Simulation summary

Task: estimate the DFT-r2SCAN result for ScZrGa [P63/mmc].
Answer: 450 nm reflectance 47 %, 550 nm reflectance 45 %, 633 nm reflectance 50 % and 650 nm reflectance 50 %

Task: estimate the DFT-r2SCAN result for ordered In0.2Ga0.8 [Fmmm].
Answer: mean In Bader volume 22.9 Å^3 and mean Ga Bader volume 18.8 Å^3

Task: estimate the DFT-r2SCAN result for RhTe [P21/c].
Answer: 4d-projected electron count per Rh site in the occupied bands 8.3, occupied Rh 4d band centre relative to EF -2.77 eV, 5s-projected electron count per Te site in the occupied bands 1.8, occupied Te 5s band centre relative to EF -12.50 eV, 5p-projected electron count per Te site in the occupied bands 4.0 and occupied Te 5p band centre relative to EF -4.54 eV

Q: What does DFT-r2SCAN give for NdPdTl [P-62m]?
A: The absorptive part of the interband relative permittivity at 0.5 eV is 59, the absorptive part of the interband relative permittivity at 0.75 eV is 32, the absorptive part of the interband relative permittivity at 1 eV is 27, the absorptive part of the interband relative permittivity at 1.25 eV is 25, the absorptive part of the interband relative permittivity at 1.5 eV is 23 and the absorptive part of the interband relative permittivity at 2 eV is 21.

Q: What does r²SCAN+rVV10 give for RbKCdCl4 [I4mm]?
A: The formation energy relative to the convex hull is 37 meV atom⁻¹, the cohesive energy per atom is 3.12 eV per atom and the ρ_calc is 2.99 g/cm3.

Task: estimate the DFT-r2SCAN result for Ti3Mn2Al [P4/mmm].
Answer: unscreened free-carrier plasma energy ħω_p 3.16 eV, smallest principal Drude plasma energy ħω_p 1.91 eV, lowest plasmon frequency 16.38 eV, αs (opaque sample) 43 %, visible light transmission (VLT) through a 10 nm film 10 % and bandwidth of hyperbolic dispersion 0.04 eV

Q: What does DFT-r2SCAN give for CaNb2Ru3 [P4/mmm]?
A: The volume-normalized absorption cross section of a small nanosphere in water (400–700 nm) is 9.1 μm²/μm³ and the volume-normalized absorption cross section of a small nanosphere in water (700–1350 nm) is 3.2 μm²/μm³.

Task: estimate the DFT-r2SCAN result for ordered Rb0.5Na0.5VO3 [C2/c].
Answer: V–O nearest-neighbor distance 1.64 Å, Na–O nearest-neighbor distance 2.37 Å and Rb–O nearest-neighbor distance 2.81 Å

Q: What does r²SCAN+rVV10 give for Sb-121 Mossbauer data on CaIn2Sb2 [R-3m]?
A: The isomer shift (IS) at the Sb site relative to InSb is 0.85 mm/s, the quadrupolar coupling constant at the Sb nucleus is 3.85 mm/s, the principal EFG component Vzz at the Sb site is -8.78 ×10²¹ V/m² and the ηQ(Sb) is 0.00.

Task: estimate the DFT-r2SCAN result for Ca3Ga2Ge4 [C2/m].
Answer: 4s-projected electron count per Ga site in the occupied bands 1.1, occupied Ga 4s band centre relative to EF -7.14 eV, 4p-projected electron count per Ga site in the occupied bands 2.2, occupied Ga 4p band centre relative to EF -4.40 eV, 4s-projected electron count per Ge site in the occupied bands 1.5 and occupied Ge 4s band centre relative to EF -8.67 eV

Task: estimate the DFT-r2SCAN result for Y5Ni [C2/m].
Answer: Y–Ni nearest-neighbor distance 2.80 Å and nearest-neighbour Y–Y distance 3.34 Å

Q: What does r²SCAN+rVV10 give for K2Ho2US6 [C2/m]?
A: The V/N is 27.7 A^3/atom.

Q: What does DFT-r2SCAN give for La2Ru2Zn15 [R-3m]?
A: The ρλ product along the least favorable axis is 40.5 ×10⁻¹⁶ Ω m².

Q: What does DFT-r2SCAN give for Sr2RuO5 [Pnma]?
A: The principal EFG component Vzz at the Ru site is 10.1 ×10²¹ V/m², the ηQ(Ru) is 0.88, the absolute value of eQV_zz/h at the ruthenium nucleus is 112 MHz and the highest nuclear quadrupole resonance frequency of ruthenium is 30.2 MHz.

Q: What does DFT-r2SCAN give for ScRuIn2 [Cmcm]?
A: The V/N is 19.8 A^3/atom.

Task: estimate the DFT-HSE06 result for C17H17N3 [P-1].
Answer: computed smallest direct gap 4.46 eV and computed band gap with SOC 4.44 eV

Q: What does DFT-r2SCAN give for YPt2Cu2 [I4/mmm]?
A: The E_f is -0.64 eV per atom.

Task: estimate the r²SCAN+U result for NaGa2UI8 [P2/m].
Answer: density of states at the Fermi energy 0.50 per eV per atom

Q: What does DFT-r2SCAN give for Zr4GaGeC2 [P-6m2]?
A: The elastic constant C11 is 274 GPa, the elastic constant C12 is 80.4 GPa, the elastic constant C13 is 84.7 GPa, the elastic constant C33 is 251 GPa and the elastic constant C44 is 98.1 GPa.

Q: What does DFT-r2SCAN give for NaPa(AsO4)2 [I-4m2]?
A: The me* (DOS) is 28 m0, the effective DOS Nc (T = 300 K) is 3.6e+21 per cm³, the energy difference between the first and second conduction bands is 0.00 eV, the mh* is 4.7 m0, the DOS effective mass m*_DOS (holes) is 7.0 m0 and the NV (300 K) is 4.7e+20 per cm³.

Task: estimate the DFT-r2SCAN result for Zr8C3N2 [C2/m].
Answer: ε1 at 633 nm -0.87 and imaginary permittivity ε″ at 633 nm 18

Q: What does DFT-r2SCAN give for LaRhIrSnP [P4/nmm]?
A: The principal EFG component Vzz at the La site is 5.06 ×10²¹ V/m², the ηQ(La) is 0.00, the absolute value of eQV_zz/h at the lanthanum nucleus is 25.2 MHz, the highest nuclear quadrupole resonance frequency of lanthanum is 5.41 MHz, the principal EFG component Vzz at the Rh site is -8.63 ×10²¹ V/m² and the ηQ(Rh) is 0.00.

Q: What does r²SCAN+rVV10 give for rhombohedral Ir3Te8 (remark: metallic, and in good metals electrons carry most of the heat)?
A: The B/G is 1.36, the longitudinal wave speed cL is 4.01 km/s, the shear wave velocity is 2.44 km/s, the mean acoustic wave velocity is 2.70 km/s, the Debye temp. is 277 K and the κL,min is 0.59 W/m·K.

Task: estimate the DFT-r2SCAN result for La2CoIrN [P4/mmm].
Answer: absorptive part of the interband relative permittivity at 3 eV 11 and absorptive part of the interband relative permittivity at 5 eV 7.9

Task: estimate the r²SCAN+rVV10 result for CuTe2Se2 [C2/c].
Answer: average imaginary part of the interband relative permittivity (800–2500 nm) 22

Q: What does r²SCAN+rVV10 give for C8H6Br2Cu2N4 [P21/c]?
A: The 3d-projected electron count per Cu site in the occupied bands is 9.6, the Cu 3d-band center vs. VBM (occupied states) is -1.07 eV, the 2p-projected electron count per C site in the occupied bands is 2.4, the C 2p-band center vs. VBM (occupied states) is -6.29 eV, the 2p-projected electron count per N site in the occupied bands is 3.0 and the N 2p-band center vs. VBM (occupied states) is -5.88 eV.

Q: What does DFT-r2SCAN give for Ir2Al5 [P63/mmc]?
A: The average imaginary part of the interband relative permittivity (800–2500 nm) is 28.

Task: estimate the r²SCAN+rVV10 shifted to the HSE06 gap result for BiSb3Te6 [Cm].
Answer: static refractive index n(0) 5.82, high-frequency dielectric constant 33.9, refractive index at a wavelength of 589 nm 6.21, long-wavelength refractive-index anisotropy 0.470, birefringence at a wavelength of 589 nm 2.164 and direct absorption onset at α = 1 μm⁻¹ 0.71 eV

Task: estimate the DFT-r2SCAN result for Ta2VC2 [R-3m].
Answer: computed band gap with SOC 0.00 eV

Task: estimate the DFT-r2SCAN result for Zn3Al9S16 [R3m].
Answer: bandwidth of hyperbolic dispersion 0.00 eV and average imaginary part of the interband relative permittivity (800–2500 nm) 1.6

Q: What does DFT-r2SCAN give for TaNbMo3 [C2/m]?
A: The N(EF) including spin-orbit coupling is 0.50 per eV per atom.

Q: What does DFT-HSE06 give for CaAmV2O8 [I-4m2]?
A: The computed smallest direct gap is 2.20 eV.